Simulation summary

We ran r2SCAN on a neutral Rb monovacancy (9-fold site) in Cs₄Rb₂SbBi [P6̄m2, no. 187] (pure-element reservoirs, 32-atom supercell) and found that its E_form is 1.27 eV.
We ran HSE12s on the (10-10) surface of Hf6AgSb2 [P-62m] (6.7 Å film) and found that its electron work function is 4.08 eV.
We ran HSE06 on a neutral C monovacancy (next to 6 Hf) in Hf₃TiC₂N₂ [C2/m, no. 12] (supercell of 48 atoms) and found that its N(E) within ~0.4 eV of EF is 0.214 states/eV per atom.
We ran PBEsol+DMFT on Cr₃Mn₃Te₈ [R3̄m, no. 166] and found that its largest lasting magnetic moment of any d shell in the paramagnetic regime is 4.136 μB and its largest instantaneous d-shell magnetic moment is 4.204 μB.
We ran HSE06 on neutral H in an interstitial position in HfZr₃N₂ [Cmmm, no. 65] (supercell of 24 atoms) and found that its N(E) within ~0.4 eV of EF is 0.314 states/eV per atom.
When a sheet of In4SeS3 is calculated with PBEsol (remark: doubtful), the IP is 6.24 eV.
We ran r2SCAN on a Ca dopant on a Rb site in CsRb₂MgBr₅ [Immm, no. 71] (on 1 of 8 sublattice sites) (remark: doubtful) and found that its total magnetic moment per cell is 0.250 μB and its largest local spin magnetic moment μ_spin is 0.048 μB.
We ran r2SCAN+rVV10 on a Cu dopant on a Rh site in Sr₂Rh₂Ga₃ [C2/m, no. 12] (on 1 of 8 sublattice sites) and found that its substitutional energy is 1.11 eV.